r2SCAN gives TiNb₂Mn (space group I4/mmm) a 400–700 nm absorption cross section per volume of a sphere in water in the small-particle limit of 9.6 μm²/μm³ and a 700–1350 nm absorption cross section per volume of a sphere in water in the small-particle limit of 3.7 μm²/μm³.

r²SCAN+U predicts that CaY₂MoO₆ (space group P1) has a Pugh ratio (K/G) of 2.35, a longitudinal speed of sound of 6.64 km/s, a transverse sound velocity of 3.46 km/s, a mean sound velocity v_m of 3.88 km/s, a θ_Debye of 482 K and a theoretical minimum κ_L of 1.3 W/m-K.

r²SCAN+U predicts that LiCu(SO4)F (space group C2/c) has a mean atoms-in-molecules (AIM) charge on Li of 0.93 e, a mean atoms-in-molecules (AIM) charge on Cu of 1.38 e, a mean atoms-in-molecules (AIM) charge on S of 4.10 e, a mean atoms-in-molecules (AIM) charge on O of -1.40 e and a mean atoms-in-molecules (AIM) charge on F of -0.79 e.

r²SCAN+rVV10 predicts that LiAgHgBr₄ (space group Imma) has a ΔH_f of -0.82 eV per atom.

r2SCAN gives Ba₂Zn₃In₄Al (space group P4̄m2) an average atomic basin volume of barium from Bader analysis of 27.9 Å^3, an average atomic basin volume of zinc from Bader analysis of 21.7 Å^3, an average atomic basin volume of indium from Bader analysis of 29.0 Å^3 and an average atomic basin volume of aluminum from Bader analysis of 19.7 Å^3.

r²SCAN+rVV10 predicts that RbGdAgTe₃ (space group Cmcm) has an average atomic basin volume of rubidium from Bader analysis of 28.7 Å^3, an average atomic basin volume of silver from Bader analysis of 22.8 Å^3, an average atomic basin volume of gadolinium from Bader analysis of 18.4 Å^3 and an average atomic basin volume of tellurium from Bader analysis of 44.4 Å^3.

r2SCAN predicts that Yb₂(CN₂)₃ (space group R3̄c) has a principal component of the electric field gradient at the carbon site of -4.17 ×10²¹ V/m², a (V_xx − V_yy)/V_zz at the C site of 0.14, a principal component of the electric field gradient at the nitrogen site of 1.32 ×10²¹ V/m², a (V_xx − V_yy)/V_zz at the N site of 0.62, a modulus of the nitrogen nuclear quadrupole coupling e²Qq/h of 0.651 MHz and a highest pure quadrupole resonance frequency of nitrogen of 0.589 MHz.

r²SCAN with spin–orbit coupling predicts that K₅(PO₄)F₂ (space group Amm2) has a spin splitting ΔE_VB of 0.00 meV and a spin-orbit-induced spin splitting in the conduction band of 0.00 meV.